Computed values

At the HSE06 on r²SCAN geometries level, an extra Zn atom in phosphosilicate glass with one P to eight Si (charge +1, Fermi level at mid-gap, mean over cells' lowest sites) (remark: not checked against measurements; the glass is a bond-switching model) shows an insertion energy relative to an isolated Zn atom of 0.19 eV.

According to r²SCAN+rVV10, a rearranged form of bare β-Ga2O3(010), after replacing 10.2 O per nm² by 2 F each (1.37 nm² cell) (remark: a rebuilt layer, which a real surface needn't reach) has a number of back bonds broken in the simulation cell of 7.

At the transition-state theory on optB88-vdW//r²SCAN+rVV10 level, MoO2Cl2 adsorbed on a full inhibitor layer of aniline (bound by aniline → C6H6N* + ½ H2; 1.9 per nm²), less one molecule per cell, on clean Ru(0001) surface (1.57 nm² cell) (remark: not checked against measurements; with estimated vibrations) shows an Arrhenius activation energy Ea,des for desorption of the intact molecule, T = 400 °C of 2.47 eV, a base-10 logarithm of the rate constant for desorption of the intact molecule in s⁻¹ at 250 °C of -6.5, a base-10 logarithm of the rate constant for desorption of the intact molecule in s⁻¹ at 400 °C of -1.1 and a base-10 logarithm of the rate constant for desorption of the intact molecule in s⁻¹ at 550 °C of 2.2.

According to DFT-LDA, monoclinic (P21/c) Hf0.5Zr0.5O2 with uncompensated vacancies on 6.25% of the O sites (stress-free, one quasi-random Hf16Zr16O60 cell) (remark: not checked against measurements) has a computed electronic band gap (counting any defect levels) of 0.73 eV.

At the r²SCAN level, a-InGaZnO4 (cooled at 270 K/ps) with interstitial O (charge -1, with O bonded to Zn at 2.13 Å, In at 2.22 Å, Zn at 2.25 Å, In at 2.32 Å) (remark: a learned potential made the glass; a lower form of another sort isn't counted) shows a Bader effective charge of that O of -0.94 e.

At the PBE0-D3(BJ)//ωB97X-D3(BJ) level, the gas-phase electron-impact dissociative ionization GaCl(OH) + e⁻ → Cl⁺ + Ga(OH) + 2e⁻ (remark: not checked against measurements) shows a thermodynamic threshold energy at 0 K of 15.20 eV.

At the optB88-vdW//rev-vdW-DF2 level, N2H4* → NH2NH* + H* on Mo(111) (remark: not checked against measurements) shows an energy change of the surface reaction, each species adsorbed on its own of -1.17 eV.

At the RPBE level, P occupying an Al site at the coincidence-site-lattice Σ5 (310)[001] symmetric tilt boundary in θ-CuAl2 (one solute atom per 0.91 nm²) (remark: not checked against measurements) shows a Rice-Wang strengthening energy per solute atom (positive = strengthening, negative = embrittling), solute left at its as-cleaved site of -0.11 eV.

According to RPBE//rev-vdW-DF2, Mo(NH3)Br(ads) on β-Mo2N(001) (Mo/N-term.) (remark: the same calculation in rev-vdW-DF2 missed its lab check) has a formation energy relative to Mo(s), HBr(g), NH3(g) and H2(g) of -0.77 eV.

At the r²SCAN level, an O atom (bonded to 2 In and 2 Zn; 3.21 Å from the defect) at an O vacancy (charge +2; the missing O was bonded to 3 In; nearest metals In at 2.1 Å, In at 2.4 Å, In at 2.5 Å, Ga at 3.1 Å and Zn at 3.5 Å) in amorphous In-Ga-Zn oxide (In:Ga:Zn = 5:1:3) (remark: not checked against measurements; a learned potential made the glass; without the cell's charged background, about 0.2 eV higher per unit of positive charge; with the core hole its sign may differ) shows an initial-state oxygen 1s core-electron binding energy minus its mean value in the film without defects of -0.29 eV and a defect-induced initial-state shift in the O 1s binding energy of the same atom of 0.41 eV.

At the LAK on r²SCAN geometries level, an H atom (neighbours Ga at 1.60 Å (which has 4 O), Ga at 1.66 Å (4 O); nearest O at 2.27 and 2.30 Å) at interstitial H (charge -1; as H on metal; nearest metals Ga at 1.6 Å, Ga at 1.7 Å, Ga at 2.9 Å, Ga at 3.1 Å and Ga at 3.2 Å) in In-Ga-Zn oxide (amorphous, 1:4:1 metal atomic ratio) (remark: such values missed their lab check, which had only other elements; a learned potential made the glass; usually not the lowest form at this charge) shows a nuclear quadrupole coupling constant C_Q of ²H of 0.107 MHz and an EFG asymmetry parameter η of 0.17.

According to r²SCAN, Nb-vacancy-assisted migration of Nb-site Zn in bcc niobium (path: the lowest for long-range travel) (remark: an unconfirmed saddle) has a migration energy of 0.74 eV.

At the r²SCAN level, Mg-Ta co-doped wurtzite AlN with 25% Mg and 12.5% Ta on the cation sites ((0001) film at +1% biaxial strain, one quasi-random Al30Mg12Ta6N48 cell, single domain) (remark: the same calculation in r2SCAN+rVV10 missed its lab check) shows an effective thin-film piezoelectric coefficient d33,f (substrate-clamped, along the surface normal) of 11.07 pm/V.

At the r²SCAN + T-matrix and Boltzmann transport level, a H-for-P substitution in zinc blende gallium phosphide (space group F-43m, no. 216) (neutral, H relaxed off the site, like an interstitial beside a vacancy, 1e20 defects/cm³) (remark: this method missed its lab check) shows an avg. phonon-defect scattering rate (ΔM only, f = 0.5 THz) of 0.0016 ns⁻¹, an avg. phonon-defect scattering rate (ΔM only, f = 1 THz) of 0.027 ns⁻¹, an avg. phonon-defect scattering rate (ΔM only, f = 1.5 THz) of 0.15 ns⁻¹, an avg. phonon-defect scattering rate (ΔM only, f = 2 THz) of 0.53 ns⁻¹ and an avg. phonon-defect scattering rate (ΔM only, f = 3 THz) of 4.6 ns⁻¹.

According to GGA-PBEsol, As on Zn's site in wurtzite ZnO (space group P63mc) (charge +1) (remark: rough, as it relaxed to another structure than r2SCAN's; that move may be an artifact of one k-point) has a separation between the arsenic atom and each of its 2 nearest oxygen atoms of 1.89 Å, a 3rd shortest As–O interatomic distance of 1.92 Å and a distance between As and its 4th closest O neighbour of 2.33 Å.

According to r²SCAN on r²SCAN+rVV10 geometries, a Cl atom (in Cl3HfMgO; bonded to Hf) of the adsorbed product of the step Mg-O-H* + HfCl4 → Mg-O-HfCl3* + HCl (earlier: MgCp2 binds at O-H and loses Cp as CpH, then H2O replaces the grafted group's Cp with OH, releasing CpH) on (101) surface of α-cristobalite SiO2 with a single-silanol density of 4.9 nm⁻² (coverage 0.61 per nm²) (remark: the product may have lower forms) has a Bader effective charge of chlorine in the ground state of -0.63 e, a final-state Bader charge of Cl, including the core-hole charge of 0.11 e and a change in adsorbate Bader electron population from the ground state to the core-hole state (overestimates electron transfer) of 0.05.

According to LAK ΔSCF on r²SCAN geometries, an In atom (with a share of the trapped electrons; neighbours O at 2.15, 2.19, 2.32, 2.44 and 2.61 Å; nearest metal In at 2.83 Å; 2.63 Å from the defect) at interstitial H (charge -1; as a hydroxyl; nearest metals Ga at 2.3 Å, In at 2.4 Å, In at 2.6 Å, Zn at 2.7 Å and In at 2.9 Å) in In-Ga-Zn oxide (amorphous, 2:1:2 metal atomic ratio) (remark: not checked against measurements; a learned potential made the glass; metals trap two of the electrons, and in HSE06 such forms are almost never as stable as charge +1; without the cell's charged background, about 0.2 eV higher per unit of positive charge) has an In 3d BE shift vs. mean In BE of the defect-free film of -0.19 eV.

According to HSE06 on r²SCAN geometries, an O atom (bonded to 3 In; 2.98 Å from the defect) at interstitial H (charge -1; as a hydroxyl; nearest metals In at 2.5 Å, In at 2.5 Å, In at 2.8 Å, In at 3.0 Å and In at 3.1 Å) in amorphous oxide of In and Ga in the atomic ratio 3:1 (remark: such values missed their lab check; a learned potential made the glass; it may ionize in a larger cell; metals trap two of the electrons, and in HSE06 such forms are almost never as stable as charge +1; includes a lasting rearrangement of the glass) has a ¹⁷O NMR quadrupolar coupling parameter C_Q of 5.01 MHz.

According to r²SCAN, an amorphous SiO2 layer between Pt(111) electrodes (interface 1) (remark: one small model of the interface) has an areal density of electrode–oxide Pt-O bonds of 4.0 per nm², an average Pt-O bond length at the electrode/oxide interface, from electrode to oxide of 2.17 Å, an areal density of electrode–oxide Pt-Si bonds of 2.0 per nm² and an average Pt-Si bond length at the electrode/oxide interface, from electrode to oxide of 2.31 Å.

At the r²SCAN level, an O atom (bonded to 4 In; 2.72 Å from the defect) at interstitial H (charge -1; as H on metal; nearest metals Zn at 1.6 Å, In at 2.0 Å, In at 2.4 Å, Zn at 2.8 Å and Ga at 3.7 Å) in amorphous In-Ga-Zn oxide (In:Ga:Zn = 2:1:1) (remark: not checked against measurements; a learned potential made the glass; usually not the lowest form at this charge; includes a lasting rearrangement of the glass; without the cell's charged background, about 0.2 eV higher per unit of positive charge; with the core hole its sign may differ) shows an initial-state oxygen 1s core-electron binding energy minus its mean value in the film without defects of 0.32 eV and a defect-induced initial-state shift in the O 1s binding energy of the same atom of 0.18 eV.

According to r²SCAN, the Shockley partial of 90° character in indium phosphide (InP) (space group F-43m, no. 216) (Burgers vector 1/6⟨112⟩, line along ⟨110⟩, glide plane (111), core structure: glide set, with the single-period reconstruction, dipole array with cores 20 Å apart) (remark: not checked against measurements) has a most acute bond angle at the phosphorus core of 97 deg, a max. bond angle, P dislocation core of 133 deg, a minimum relative change in atomic Voronoi volume at the P core, relative to bulk of -6.5 % and a max. ΔV/V_bulk of the atomic Voronoi cells at the P core of 4.7 %.

According to HSE, a W-for-Ba substitution in tetragonal perovskite BTO (remark: the perfect host is probably unstable at 0 K; a charge may not be stable) has a zero-phonon energy for hole capture at a centre of charge +3 of 2.34 eV, a lattice reorganization energy λ (h⁺ capture, initial q = +3) of 0.84 eV, an avg. phonon energy (h⁺ capture at q = +3) of 77 meV, a classical NMP hole-capture barrier (initial charge state +3) of 0.66 eV, an emission peak energy for radiative hole capture in charge state +3 of 1.50 eV and an emission bandwidth at room temperature for hole capture by a center of charge +3 of 0.63 eV.

At the B2GP-PLYP-D3(BJ)//ωB97X-D3(BJ) level, the reaction TiF3Cl(g) + e⁻ → TiF2Cl⁻(g) + F(g) (remark: not checked against measurements; a ground state's spin is unsure) shows a thermodynamic threshold energy at 0 K of 4.23 eV.

According to r²SCAN+rVV10, single V atom on unsupported 1H-phase MoS2 monolayer with one substitutional O at an upper-face S site (where it lands from above) (remark: this method missed its lab check) has an atom height above the monolayer mid-plane of 2.16 Å.